Compound  Space group  Case  Theory  Calculated band gap by G0W0 [eV]
Hf₃ZrO₈  P1̄  -  G0W0@r2SCAN  6.01
Cs3K3Ba4Ta2O12  F222  -  G0W0@r2SCAN  4.83
BiSc₂SbO₈  P2/c  -  G0W0@r2SCAN  3.46
phosphorus nitride imide (PN₂H)  P2₁2₁2₁  -  G0W0@r2SCAN  7.27
beryllium carbonate (BeCO₃)  P3₁21  -  G0W0@r2SCAN  10.08
Zr₂VW₂ReO₁₆  Pm  -  G0W0@r2SCAN  4.11
Sn₃GeS₈  R3̄m  -  G0W0@r2SCAN  1.85
U₃V₂O₁₁(SeO₄)₃  C2  -  G0W0@r2SCAN  4.16
BiMoO₄Cl  Pca2₁  -  G0W0@r2SCAN  3.88
(H₃O)Hg(HF)F₃  P3̄m1  -  G0W0@r2SCAN  4.83
MgGaAlO4  Imma  against: water  G0W0@r2SCAN  6.57
orthorhombic yttrium trifluoride  -  -  G0W0@r2SCAN  12.33